Simulation summary

Crystal & Symmetry & Case & Functional & Remark & Result \\
\hline
F-doped amorphous In-Ga-O (one F_O, In:Ga = 3:1) & - & O site, d(In–O) = 2.06, 2.07, 2.10 Å in the defect-free cell & HISS & a learned potential made the glass; not checked against measurements; one site in one model & (+1/-1) CTL below the CBM -0.81 eV \\
rhombohedral LaAlO₃ & - & N replacing O, most stable configuration of each charge state & DD-r2SCAN & not checked against measurements & (0/-1) CTL above the VBM 2.53 eV \\
clean (111) surface of rhodium & - & C atom (bonded to H and 2 C, and to Rh of the surface; one of 4 alike) of intact adsorbed benzotriazole, surface concentration Γ = 1.01 nm⁻² & r2SCAN+rVV10 & - & bond length d(C-H) 1.09 angstrom; minimum C–C bond length 1.45 angstrom; C-C bond length (max) 1.47 angstrom; C–Rh(surf) bond length 2.15 angstrom; height relative to the topmost heavy atom of the surface before adsorption 2.1 angstrom \\
zinc-blende Ge₀.₅Si₀.₅ & - & O in an interstitial position, ordered model, charge q = 0, n_def = 1×10²⁰ cm⁻³ & HSE06 (partly with r2SCAN force constants) + T-matrix and Boltzmann transport & the same calculation in r2SCAN missed its lab check; from a small supercell, whose images affect the defect strongly; the real, disordered material conducts heat much less well; rough, as an atom is too loosely held to be harmonic & suppression of the phonon thermal conductivity at room temperature 50 %; excess thermal resistivity at room temperature 7.5 m K/kW \\
O vacancy in the interfacial region of orthorhombic Hf₀.₅Zr₀.₅O₂(100) on amorphous SiO₂ & - & o-Hf₀.₅Zr₀.₅O₂, 4.5 Å from interface 2, 1×Hf + 2×Zr coordination & HSE06 & one site in one model & total spin moment in charge state 0 0.00 μB; shortest interatomic distance across the vacant site, Hf-Zr, for charge state q = 0 3.44 angstrom \\
the aqueous cleavage of the Si-O bond of Si(OH)2-O in the ring Si(OH)2O(Si(OH)2O)3 (a cluster model of SiO2) by OH⁻ & - & 3 further explicit waters, etchant at 1 mol/L, associative path & B3LYP-D4/C-PCM & this method missed its lab check & increase in Gibbs energy at 25 °C across the pair of points setting the barrier in ωB97M-V 67.5 kJ/mol \\
WSi₂ & No. 139 & vacancy-mediated Pt diffusion, Si sublattice, paired with V_Si, rich limits at the elemental references or the onset of spontaneous vacancy formation, other compounds not considered & r2SCAN & this method missed its lab check; may not be converged with the cell's size; diffusion in real samples may be far faster & diffusion activation energy at the equilibrium vacancy concentration under W-rich conditions 2.31 eV; diffusion activation energy at the equilibrium vacancy concentration under Si-rich conditions 2.78 eV \\
CoSi₂ & No. 225 & W in an interstitial position & r2SCAN & not checked against measurements & relative formation energy of W (most stable site = 0) under extreme Co-rich conditions, at which a native defect forms at no energy cost 0.15 eV; relative formation energy of W (most stable site = 0) under extreme Si-rich conditions, at which a native defect forms at no energy cost 0.00 eV; formation energy relative to the most stable W site, at the midpoint of the chemical potential range 0.00 eV \\
amorphous In₂O₃ (a-In₂O₃) & - & O atom (bonded to 4 In; 3.40 Å from the defect) at interstitial H (charge +1; as a hydroxyl; nearest metals In at 2.6 Å, In at 2.6 Å, In at 2.8 Å, In at 2.8 Å and In at 3.5 Å) & LAK on r2SCAN geometries & such values missed their lab check; a learned potential made the glass & oxygen-17 quadrupolar coupling C_Q -2.28 MHz \\
regular Al–O bond near the interface between amorphous InGaZn₄O₇ and amorphous Al₂O₃ on top of it & - & 1.3 Å into the amorphous Al2O3 from interface 2, total charge 0, reaction: among the atoms of Al-O + HF, a step that breaks Ga-O, In-O, Zn-F, Zn-O, O-Al, O-H, Al-O and Al-O and forms In-O, Zn-O, O-Al, O-H, O-Al, Al-O, Al-F and Al-F & HISS + transition-state theory with a kT/h prefactor & one path at one site in one model; a more direct path may be much lower; more than one step, with one saddle converged; not checked against measurements & log10 of the ZPE-corrected forward rate constant in s⁻¹ at 125 °C -8.9; log10 of the ZPE-corrected forward rate constant in s⁻¹ at 400 °C 0.3; log10 of the ZPE-corrected reverse rate constant in s⁻¹ at 125 °C -1.4; log10 of the ZPE-corrected reverse rate constant in s⁻¹ at 400 °C 4.7 \\
reaction ZrBr4* → ZrBr3* + Br* on Si-terminated ZrSi2(021) (axes c < a < b) & - & - & optB88-vdW//rev-vdW-DF2 & the same calculation in rev-vdW-DF2 missed its lab check & E_a from the adsorbed reactant 0.29 eV; transition-state energy referenced to the vapour-phase reactant -1.42 eV \\
C & Fd-3m & In on C's site, charge -1, no free-carrier scattering, 1e20 defects/cm³ & PBEsol (partly with r2SCAN force constants) + T-matrix and Boltzmann transport & the same calculation in r2SCAN missed its lab check on dopants that give free carriers; from a small supercell, whose images affect the defect strongly & κ_ph at T = 200 K 640 W m-1 K-1; κ_ph at T = 400 K 441 W m-1 K-1; κ_ph at T = 600 K 396 W m-1 K-1 \\